First-principles data

r²SCAN predicts that Pt3Zn4 (R-3m) has a mean Bader basin volume (Pt) of 19.8 Å³ and a mean Bader basin volume (Zn) of 12.0 Å³.
r²SCAN gives PrPm5N6 (C2/m) a mean Bader basin volume (Pr) of 18.1 Å³, a mean Bader basin volume (Pm) of 17.0 Å³ and a mean Bader basin volume (N) of 16.4 Å³.
r²SCAN predicts that HfZr5Ru6 (Immm) has a mean Bader basin volume (Hf) of 13.2 Å³, a mean Bader basin volume (Zr) of 13.0 Å³ and a mean Bader basin volume (Ru) of 21.5 Å³.
r²SCAN gives Ni4GaGe3 (Cm) a mean Bader basin volume (Ni) of 11.7 Å³, a mean Bader basin volume (Ga) of 13.0 Å³ and a mean Bader basin volume (Ge) of 15.3 Å³.
r2SCAN+rVV10 gives K2NaAlBi2 (Ibam) a mean Bader basin volume (K) of 25.2 Å³, a mean Bader basin volume (Na) of 10.7 Å³, a mean Bader basin volume (Al) of 14.5 Å³ and a mean Bader basin volume (Bi) of 63.1 Å³.
r²SCAN predicts that SrCuSn3 (I4mm) has a mean Bader basin volume (Sr) of 21.0 Å³, a mean Bader basin volume (Cu) of 18.5 Å³ and a mean Bader basin volume (Sn) of 30.0 Å³.
r²SCAN gives TiPd2Ag (P4/mmm) a mean Bader basin volume (Ti) of 9.7 Å³, a mean Bader basin volume (Pd) of 18.3 Å³ and a mean Bader basin volume (Ag) of 16.4 Å³.
r²SCAN predicts that Zr2Al3 (Fdd2) has a mean Bader basin volume (Zr) of 17.1 Å³ and a mean Bader basin volume (Al) of 19.6 Å³.
r2SCAN+rVV10 predicts that C13H9BrN2O2 (P21) has a mean Bader basin volume (C) of 9.8 Å³, a mean Bader basin volume (H) of 5.4 Å³, a mean Bader basin volume (O) of 17.6 Å³, a mean Bader basin volume (N) of 13.8 Å³ and a mean Bader basin volume (Br) of 33.5 Å³.
r²SCAN gives K3VO4 (I-42m) a mean Bader basin volume (K) of 22.2 Å³, a mean Bader basin volume (V) of 7.9 Å³ and a mean Bader basin volume (O) of 20.8 Å³.
r2SCAN+rVV10 predicts that C20H22N4O6 (P-1) has a mean Bader basin volume (C) of 9.7 Å³, a mean Bader basin volume (H) of 5.8 Å³, a mean Bader basin volume (O) of 16.6 Å³ and a mean Bader basin volume (N) of 10.6 Å³.
r2SCAN+rVV10 gives C9H13Cl2NO2 (P2_1) a mean Bader basin volume (C) of 7.6 Å³, a mean Bader basin volume (H) of 6.3 Å³, a mean Bader basin volume (O) of 17.7 Å³, a mean Bader basin volume (N) of 10.9 Å³ and a mean Bader basin volume (Cl) of 26.4 Å³.
r²SCAN predicts that Pd4P (I41/a) has a mean Bader basin volume (Pd) of 15.7 Å³ and a mean Bader basin volume (P) of 11.4 Å³.
r²SCAN gives Sc8Ru2In (Imm2) a mean Bader basin volume (Sc) of 13.8 Å³, a mean Bader basin volume (Ru) of 41.6 Å³ and a mean Bader basin volume (In) of 41.2 Å³.
r²SCAN predicts that Ni2RhZnN (P4/mmm) has a mean Bader basin volume (Ni) of 10.7 Å³, a mean Bader basin volume (Rh) of 15.1 Å³, a mean Bader basin volume (Zn) of 12.1 Å³ and a mean Bader basin volume (N) of 7.4 Å³.
r²SCAN predicts that Co3NiSi4 (R3) has a mean Bader basin volume (Co) of 10.9 Å³, a mean Bader basin volume (Ni) of 10.8 Å³ and a mean Bader basin volume (Si) of 10.4 Å³.
r²SCAN gives YRu2Ga2C (P4/mmm) a mean Bader basin volume (Y) of 15.5 Å³, a mean Bader basin volume (Ru) of 16.5 Å³, a mean Bader basin volume (Ga) of 16.5 Å³ and a mean Bader basin volume (C) of 10.0 Å³.
r²SCAN predicts that NbCrAl (Amm2) has a mean Bader basin volume (Nb) of 17.1 Å³, a mean Bader basin volume (Cr) of 15.4 Å³ and a mean Bader basin volume (Al) of 13.0 Å³.
r²SCAN gives Ag2Zr(BO3)2 (C2/m) a mean Bader basin volume (Ag) of 17.9 Å³, a mean Bader basin volume (Zr) of 9.8 Å³, a mean Bader basin volume (B) of 1.5 Å³ and a mean Bader basin volume (O) of 13.6 Å³.
r²SCAN predicts that Sc5Si2Bi2 (Cmce) has a mean Bader basin volume (Sc) of 12.4 Å³, a mean Bader basin volume (Si) of 29.2 Å³ and a mean Bader basin volume (Bi) of 40.1 Å³.
r2SCAN+rVV10 predicts that InSnSe2 (I4mm) has a mean Bader basin volume (In) of 21.6 Å³, a mean Bader basin volume (Sn) of 23.2 Å³ and a mean Bader basin volume (Se) of 29.0 Å³.
r²SCAN gives K2SnF6 (P4_2/mnm) a mean Bader basin volume (K) of 20.2 Å³, a mean Bader basin volume (Sn) of 9.3 Å³ and a mean Bader basin volume (F) of 18.0 Å³.
r²SCAN predicts that Eu2MnH6 (Fm-3m) has a mean Bader basin volume (Eu) of 18.7 Å³, a mean Bader basin volume (Mn) of 10.9 Å³ and a mean Bader basin volume (H) of 8.1 Å³.
r²SCAN gives ZrCrAs2 (P-3m1) a mean Bader basin volume (Zr) of 14.6 Å³, a mean Bader basin volume (Cr) of 11.3 Å³ and a mean Bader basin volume (As) of 24.6 Å³.